Simulation summary

When C substituting for Al next to Ga substituting for Al in alpha-alumina (in its lowest form at each charge) is calculated with r²SCAN (remark: the supercell may bias an open shell's anisotropy; not checked against measurements), the formation energy shift per percent of tensile biaxial (001) strain, q = +2, at EF = EV is 112 meV/%, the lowest slope of formation energy vs. tensile strain among defect orientations, uniaxial stress along [100], charge +2, Fermi level at the valence band maximum is 28 meV/% and the strain coefficient of the formation energy (tension positive) for uniaxial loading along [100] with free lateral relaxation, most positive over orientations, charge +2, Fermi level at EV is 53 meV/%.